First-principles data

When Fe2(S2)(SO4)2·22H2O in P-1, #2 (transition: Néel) is calculated with r2SCAN linear response, the Curie-Weiss temperature by linear response is -275 K.
When SrW2O7 in P-1, #2 is calculated with r²SCAN, the density is 6.50 g/cm³, the energy above competing phases is 63 meV/atom and the cohesive energy is 6.36 eV/atom.
We ran r²SCAN on CoGaAl in P4mm, #99 and found that its volume is 13 Å³/atom.
When V3Cu2 in Fmmm is calculated with r²SCAN, the density is 7.41 g/cm³, the cohesive energy is 4.34 eV/atom and the states at Fermi level is 0.789 per eV per atom.
We ran r²SCAN on YNb2O3 in P-1, #2 and found that its net magnetic moment is 0.0 μB/atom.
We ran r2SCAN+U on FeSc3O6 in P-1, #2 and found that its volume is 12 Å³/atom.
When Ba3CaH7 in Cmcm is calculated with r²SCAN, the density is 3.38 g/cm³, the energy above competing phases is 53 meV/atom, the cohesive energy is 2.80 eV/atom and the states at Fermi level is 0.29 per eV per atom.
When Sr3Sc2Si3O12 in Ia-3d, #230 is calculated with r²SCAN, the net magnetic moment is 0.0 μB/atom.